Calculated properties

According to PBE+D3(BJ), Al<sub>2</sub>NP [P3m1] has a lowest q = 0 optical phonon frequency ν<sub>opt</sub> (minus sign if imaginary) of 79.05 1/cm. According to rev-vdW-DF2, HfPtS<sub>4</sub> [P2/m] (uniaxially strained by +0.8% along [001]) (remark: doubtful) has a m<sub>h</sub>* (harmonic average over directions) of 0.614 m0.